Simulation summary

When monoclinic (P21/c) HfO2 with La on 3.12% of the cation sites and F on 1.56% of the anion sites (stress-free, one quasi-random Hf31LaO63F cell) is calculated with r²SCAN, the mean strain-clamped static permittivity, electronic plus ionic is 18.0, the smallest principal value of ε_r^S (static) is 14.8, the middle principal static relative permittivity at fixed strain is 18.7 and the greatest principal value of the static relative permittivity tensor at zero strain change is 20.3.